compound; space group; functional; V0 (MLIP-relaxed structure) [Å³ per atom]; MLIP formation energy (MLIP-relaxed structures) [eV per atom]; ML-potential decomposition energy (negative if stable, all structures relaxed with the same potential) [meV per atom]
MnB₂O₄; C2/c, No. 15; the learned potential PET-OMATPES, at its own relaxed structure and not DFT's; 8.46; -2.417; 19
Li₂RuP; P4/nmm, No. 129; the learned potential PET-MAD, at its own relaxed structure and not DFT's; 18.17; -0.543; 144
LiTiBO₄; I4̄, No. 82; the learned potential PET-MAD, at its own relaxed structure and not DFT's; 10.85; -2.820; 82
La₂CoO₅H; P1̄, No. 2; the learned potential PET-OMATPES, at its own relaxed structure and not DFT's; 12.09; -2.564; 89
SrRuCu₄; Cmmm, No. 65; the learned potential PET-MAD, at its own relaxed structure and not DFT's; 15.72; 0.092; 148
RbCrVCl₇; P4₂/mmc, No. 131; the learned potential PET-OMATPES, at its own relaxed structure and not DFT's; 24.19; -1.690; 72
MnAlSi; P4/nmm, No. 129; the learned potential PET-OMATPES, at its own relaxed structure and not DFT's; 13.90; -0.315; 16
La₂Nb₄O₁₃; I4/mmm, No. 139; the learned potential PET-MAD, at its own relaxed structure and not DFT's; 12.98; -3.149; 81